Computed values

formula	symmetry	case	theory	remark	a$_{iso}$(⁷³Ge) [MHz]	anisotropic ⁷³Ge hyperfine coupling constant b (A∥ = a + 2b) [MHz]
diamond-cubic Ge	-	Au on a lattice site (AuGe), at the measured lattice, charge -2, spin 1/2, about Cs symmetry, nucleus: Ge with 3 Ge at 2.41 to 2.46 Å and 1 Au at 2.42 Å, 3.89 Å from the atom with the most spin, mean of 2 alike	PBEsol on HSE06 geometries	not a gapped ground state in this method; sensitive to the k-mesh; the isotropic part lacks core polarization	-8.06	-1.51
wurtzite AlN	-	H–Ge complex (H$_{i}$–Ge$_{Al}$), charge -1, spin 1/2, about Cs symmetry, nucleus: Ge with 1 H at 1.66 Å and 3 N at 2.01 to 2.10 Å, part of the defect and with the most spin	r2SCAN on HSE06 geometries	this charge is never the stable one; the isotropic part lacks core polarization	-933	-4.81
hexagonal La$_{2}$O$_{3}$	-	H–Ge complex (H$_{i}$–Ge$_{La}$), charge +1, spin 1/2, about Cs symmetry, nucleus: Ge with 4 O at 1.86 to 1.93 Å, part of the defect and with the most spin	HSE	this charge is never the stable one; the isotropic part lacks core polarization	-582	-12.5
monoclinic ZrO2	P21/c	Ge on Zr's site next to interstitial O, charge +1, spin 1/2, about C1 symmetry, nucleus: Ge with 6 O at 1.84 to 1.97 Å, part of the defect, 2.69 Å from the atom with the most spin	DD-PBE0 on HSE06 geometries	the isotropic part lacks core polarization	6.47	-0.13
zinc blende Si$_{0.5}$Ge$_{0.5}$	-	substitutional Zn on the Si site (ZnSi), an ordered alloy, charge 0, spin 1, about C3v symmetry, nucleus: Ge with 1 Zn at 2.37 Å and 3 Si at 2.39 Å, 3.99 Å from the atom with the most spin	r2SCAN on HSE06 geometries	probably depends on the cell's size; rough, as it's sensitive to the k-mesh; the isotropic part lacks core polarization	1.69	0.34
rutile GeO2	P42/mnm	Al on Ge's site next to Ga on Ge's site, charge -1, spin 1/2, about Cs symmetry, nucleus: Ge with 6 O at 1.83 to 1.95 Å, 1.95 Å from the atom with the most spin	PBEsol on HSE06 geometries	the isotropic part lacks core polarization	7.73	0.17
wurtzite GaN	P6$_{3}$mc, #186	F–Ge complex (F$_{i}$–Ge$_{Ga}$), charge +1, spin 1/2, about C1 symmetry, nucleus: Ge with 4 N at 1.89 to 1.91 Å, part of the defect, 4.11 Å from the atom with the most spin	r2SCAN on HSE06 geometries	this charge is never the stable one; the isotropic part lacks core polarization	0.18	-0.06
alpha-Al2O3	R-3c	Cl on O's site next to Ge on Al's site, charge +1, spin 1/2, about C1 symmetry, nucleus: Ge with 5 O at 1.83 to 2.21 Å and 1 Cl at 2.38 Å, part of the defect and with the most spin	DD-PBE0 on HSE06 geometries	this charge is never the stable one; the isotropic part lacks core polarization	-1556	-2.22